Computed values

Si dangling bond (backed by two Si and one O) with added H near the interface of SiO2 on Si(001) (model 3), 0.8 Å into the Si from interface 2 by HISS (remark: one site in one model; a lower structure may be missing; the same calculation in HSE06 missed its lab check) → passivation reaction energy (negative if exothermic) exchanging atoms with H2 molecules (Fermi level at mid-gap of Si) -1.14 eV
W on Ga's site with added H near the interface of amorphous SiO2 on amorphous InGaZnO4, 2.7 Å into the amorphous InGaZnO4 from interface 1 by HISS (remark: one site in one model; includes a wider rearrangement of the stack; an unsure charge correction; the passivant doesn't stay bonded at the defect; its depth differs with its charge; not checked against measurements) → passivation reaction energy (negative if exothermic) exchanging atoms with H2 molecules (Fermi level at mid-gap of amorphous InGaZnO4) -2.02 eV
an O vacancy with added H near the interface of amorphous Al2O3 on amorphous InGaZnO4, 1.6 Å into the amorphous InGaZnO4 from interface 2 by HSE06 hybrid DFT (remark: one site in one model; includes a wider rearrangement of the stack; a lower structure may be missing; the passivant doesn't stay bonded at the defect; an unsure charge correction; its depth differs with its charge; not checked against measurements) → passivation reaction energy (negative if exothermic) exchanging atoms with H2 molecules (Fermi level at mid-gap of amorphous InGaZnO4) -1.76 eV